First-principles data

Formula, Space group, System, Functional, "Mean lattice thermal conductivity κL at 300 K (BTE, machine learning potential) [W m⁻¹ K⁻¹]", Lattice thermal conductivity along the most conductive direction at 300 K from the Boltzmann transport equation with a machine-learned potential [W m⁻¹ K⁻¹], "MLIP-BTE phonon thermal conductivity at 300 K, minimised over all directions [W m⁻¹ K⁻¹]", MLIP-based Boltzmann-transport lattice thermal conductivity anisotropy (highest/lowest direction) at 300 K, "Mean lattice contribution to the thermal conductivity at 300 K with all elements monoisotopic (Boltzmann equation, machine-learnt potential) [W m⁻¹ K⁻¹]", "Mean relative phonon linewidth at 300 K (BTE, machine-learning potential) [%]", expt.
Mg5ZnSb2As2, P3m1, temperature: 300, "Boltzmann equation in PET-MAD, on a structure that the potential relaxed and DFT didn't", 0.88, 0.90, 0.83, 1.08, 0.89, 6.15, -
ZnGa3ON3, Pmn21, temperature: 300, "Boltzmann equation in PET-MAD, on a structure that the potential relaxed and DFT didn't", 51.06, 52.11, 50.18, 1.04, 53.37, 0.70, -
rhombohedral AuRhS2, R-3m, temperature: 300, "Boltzmann equation in PET-MAD, on a structure that the potential relaxed and DFT didn't", 28.87, 36.46, 25.08, 1.45, 28.97, 0.70, -
rhombohedral KVO2, R-3m, temperature: 300, "Boltzmann equation in PET-OMat, on a structure that the potential relaxed and DFT didn't", 5.49, 5.90, 4.66, 1.27, 5.51, 4.26, -
orthorhombic CuAlTeSe, Pmm2, temperature: 300, "Boltzmann equation in PET-MAD, on a structure that the potential relaxed and DFT didn't", 9.37, 10.59, 7.41, 1.43, 9.59, 1.30, -
triclinic Zn2PdAs2O8, P-1, temperature: 300, "Boltzmann equation in PET-MAD, on a structure that the potential relaxed and DFT didn't", 5.81, 8.42, 3.75, 2.25, 5.87, 1.94, -
tetragonal CuPdO2, P4_2/mmc, temperature: 300, "Boltzmann equation in PET-MAD, on a structure that the potential relaxed and DFT didn't", 30.50, 33.15, 29.18, 1.14, 31.60, 1.06, -
rhombohedral Ba4NiO6, R-3c, temperature: 300, "Boltzmann equation in PET-MAD, on a structure that the potential relaxed and DFT didn't", 2.14, 2.26, 2.08, 1.09, 2.14, 3.38, -
YAlO3, P63cm, "temperature: 300, grain: 20", "Boltzmann equation in PET-MAD, on a structure that the potential relaxed and DFT didn't", 8.63, 11.38, 7.25, 1.57, 8.70, 2.45, "YAlO3 (orthorhombic, Pnma): thermal conductivity = 11 W/(m K) (single crystal, 300 K, undoped)"
tetragonal Ag2ZnSiTe4, I-4, temperature: 300, "Boltzmann equation in PET-MAD, on a structure that the potential relaxed and DFT didn't", 1.72, 1.74, 1.67, 1.04, 1.73, 3.01, -
orthorhombic BaHfV2O6, Cmc2_1, temperature: 300, "Boltzmann equation in PET-OMat, on a structure that the potential relaxed and DFT didn't", 2.71, 3.35, 1.78, 1.88, 2.72, 2.60, -
FeF3, R-3c, temperature: 300, "Boltzmann equation in PET-OMat, on a structure that the potential relaxed and DFT didn't", 6.08, 7.62, 5.31, 1.43, 6.08, 2.73, -
hexagonal Cs2NaBi, P6_3/mmc, temperature: 300, "Boltzmann equation in PET-MAD, on a structure that the potential relaxed and DFT didn't", 0.84, 0.87, 0.78, 1.11, 0.84, 2.15, -
triclinic CuAl3SiAs4Te, P1, temperature: 300, "Boltzmann equation in PET-MAD, on a structure that the potential relaxed and DFT didn't", 14.70, 15.63, 14.01, 1.12, 14.90, 0.71, -
tetragonal Al2TeO6, P4_2/mnm, temperature: 300, "Boltzmann equation in PET-MAD, on a structure that the potential relaxed and DFT didn't", 30.89, 35.35, 28.67, 1.23, 31.94, 0.64, -
CaMnTeO6, P312, temperature: 300, "Boltzmann equation in PET-OMat, on a structure that the potential relaxed and DFT didn't", 8.53, 10.82, 3.95, 2.74, 8.66, 1.00, -